First-principles data

* LiSi2N3 (space group Cmc21): r2SCAN mean Bader basin volume (Li) 3.1 Å³, mean Bader basin volume (Si) 3.1 Å³, mean Bader basin volume (N) 16.2 Å³